With PBEsol, we obtain for neutral O_i in MoPd2 (I4/mmm, no. 139) (27-atom cell, Pd-rich) a defect formation enthalpy ΔH_f of -0.49 eV.
Calculations on Ni4CuAl5(101) (P4/mmm, no. 123) (8.5 Å film) with HSE12 (remark: doubtful: it includes the strain energy of another functional's geometry) yield an E_surf of 2.34 J m⁻².
Calculations on MgSn3 (I4/mmm, no. 139) with PBEsol yield a DOS within ~0.4 eV of E_F of 0.501 states/eV per atom.
Calculations on MnAu5Ni6 (Pmm2) with PBEsol yield a calculated band gap of 0.00 eV.